Ba2LaInO5 (Cmc2_1, #36) by r2SCAN => magnitude of e²qQ/h at the In site 76.6 MHz, position of the highest-frequency peak in the indium NQR spectrum 12.4 MHz
CsGdHgSe3 (Cmcm, #63) by r2SCAN+rVV10 => magnitude of e²qQ/h at the Gd site 220 MHz, position of the highest-frequency peak in the gadolinium NQR spectrum 111 MHz
Ni2PdCu3 (R-3m, #166) by r2SCAN => magnitude of e²qQ/h at the Cu site 9.13 MHz, position of the highest-frequency peak in the copper NQR spectrum 4.86 MHz
MgCo3Al2 (P4/mmm, #123) by r2SCAN => magnitude of e²qQ/h at the Al site 0.648 MHz, position of the highest-frequency peak in the aluminum NQR spectrum 0.194 MHz